Simulation summary

Compound & System & Functional & Remark & Quadrupole coupling C_Q of ¹⁷O [MHz] & Field-gradient asymmetry η \\
\hline
amorphous 4:2:3 indium-gallium-zinc oxide & O atom (bonded to 1 In, 1 Ga and 1 Zn; 2.68 Å from the defect) at interstitial H (charge -1; as H on metal; nearest metals Zn at 1.6 Å, In at 2.1 Å, In at 2.9 Å, In at 3.0 Å and In at 3.1 Å) & DFT (r2SCAN) & such values missed their lab check; a learned potential made the glass; usually not the lowest form at this charge & 4.57 & 0.42 \\